Computed values

Task: estimate the r²SCAN molecular dynamics result for one impact of a neutral 25 eV Ar atom on Si(100)-(2×1), with one Cl on each dimer atom, after 3.4 exchanges per nm² of Cl for F (incident along the normal, on a line that passes 1.55 Å from F 1.5 Å above the top and 1.89 Å from Si at the top, slab at 0 K, depths below the host's highest atom, negative above it) (remark: one trajectory, not a mean).
Answer: projectile depth position (t = 38.6 fs) -0.77 Å, projectile depth position (t = 45.5 fs) -0.19 Å, projectile depth position (t = 65 fs) 0.88 Å, projectile depth position (t = 84.9 fs) 1.09 Å, projectile depth position (t = 251.6 fs) 0.61 Å and projectile depth position (t = 374.5 fs) -1.77 Å